Computed values

We ran HSE06 on r²SCAN geometries on a Ga atom (neighbours O at 1.87, 1.93, 1.97 and 2.01 Å; nearest metal Ga at 2.96 Å; 1.94 Å from the defect) with the most spin in its sphere at an O vacancy (charge +1; the missing O was bonded to 3 Ga; nearest metals Ga at 1.9 Å, Ga at 2.1 Å, Ga at 2.2 Å, Zn at 2.9 Å and Ga at 3.0 Å) in amorphous ternary oxide containing gallium and zinc in a mole ratio of 5 to 1 (remark: not checked against measurements; a learned potential made the glass; it may ionize in a larger cell; this method's Ga and In couplings were 30 to 70% too small in two measured radicals; the isotropic part lacks core polarization; this form is never the stable one in HSE06) and found that its ⁶⁹Ga isotropic hyperfine coupling constant is 1896 MHz, its principal hyperfine parameter A_ii(⁶⁹Ga), smallest by absolute value is 1858 MHz, its principal ⁶⁹Ga hyperfine coupling constant of intermediate magnitude is 1859 MHz and its principal ⁶⁹Ga hyperfine coupling constant of largest magnitude is 1971 MHz.
When a Ga atom (neighbours O at 1.80, 1.91, 1.94 and 1.95 Å; nearest metal Zn at 2.79 Å; 2.25 Å from the defect) at an O vacancy holding two H (charge +1; as two H on metals; the missing O was bonded to 2 In, 1 Ga and 1 Zn; nearest metals Ga at 1.7 Å, Zn at 2.0 Å, In at 2.6 Å, In at 2.9 Å and Ga at 3.1 Å) in amorphous InGaZnO4 of low density (5.53 g/cm³) is calculated with LAK on r²SCAN geometries (remark: a learned potential made the glass; the structure isn't a minimum in HSE06; the isotropic part lacks core polarization; this form is never the stable one in HSE06), the ⁶⁹Ga isotropic hyperfine coupling constant is -92.4 MHz, the principal hyperfine parameter A_ii(⁶⁹Ga), smallest by absolute value is -78.4 MHz, the principal ⁶⁹Ga hyperfine coupling constant of intermediate magnitude is -98.8 MHz and the principal ⁶⁹Ga hyperfine coupling constant of largest magnitude is -99.9 MHz.
We ran r²SCAN on a Ga atom (neighbours O at 1.82, 1.84, 1.89 and 1.91 Å; nearest metal Ga at 2.82 Å; 5.13 Å from the defect) at an O vacancy holding one H (charge 0; as H on metal; the missing O was bonded to 3 Ga; nearest metals Ga at 1.9 Å, Ga at 2.0 Å, Ga at 2.4 Å, Ga at 3.4 Å and Ga at 3.6 Å) in Ga2O3 in the amorphous state (remark: not checked against measurements; a learned potential made the glass; it may ionize in a larger cell; this method's Ga and In couplings were 30 to 70% too small in two measured radicals; the isotropic part lacks core polarization; this form is never the stable one in HSE06) and found that its ⁶⁹Ga isotropic hyperfine coupling constant is 138 MHz, its principal hyperfine parameter A_ii(⁶⁹Ga), smallest by absolute value is 136 MHz, its principal ⁶⁹Ga hyperfine coupling constant of intermediate magnitude is 137 MHz and its principal ⁶⁹Ga hyperfine coupling constant of largest magnitude is 140 MHz.
When a Ga atom (neighbours O at 1.82, 1.84, 1.84 and 1.86 Å; nearest metal Zn at 2.99 Å; 4.49 Å from the defect) at an O vacancy (charge +1; the missing O was bonded to 2 Ga and 2 Zn; nearest metals Zn at 1.6 Å, Ga at 1.8 Å, Ga at 2.3 Å, Zn at 2.4 Å and Ga at 3.4 Å) in amorphous indium gallium zinc oxide with an atomic ratio of In:Ga:Zn = 1:3:2 is calculated with r²SCAN (remark: not checked against measurements; a learned potential made the glass; this method's Ga and In couplings were 30 to 70% too small in two measured radicals; the isotropic part lacks core polarization; this form is never the stable one in HSE06), the ⁶⁹Ga isotropic hyperfine coupling constant is 49.4 MHz, the principal hyperfine parameter A_ii(⁶⁹Ga), smallest by absolute value is 47.2 MHz, the principal ⁶⁹Ga hyperfine coupling constant of intermediate magnitude is 47.5 MHz and the principal ⁶⁹Ga hyperfine coupling constant of largest magnitude is 53.5 MHz.